Task: estimate the DFT (r2SCAN) result for an O atom (bonded to 2 In and 1 Ga; 3.55 Å from the defect) at interstitial H (charge +1; as a hydroxyl; nearest metals Zn at 2.4 Å, In at 2.6 Å, In at 2.7 Å, In at 2.8 Å and In at 2.8 Å) in InGaZnO₄ (amorphous, quench rate = 3 K/ps) (remark: not checked against measurements; a learned potential made the glass; without the cell's charged background, about 0.2 eV higher per unit of positive charge; with the core hole its sign may differ).
Answer: initial-state O 1s binding-energy shift (relative to its element's mean in the defect-free film) -0.14 eV and initial-state O 1s binding-energy shift (relative to the same atom without the defect) 0.02 eV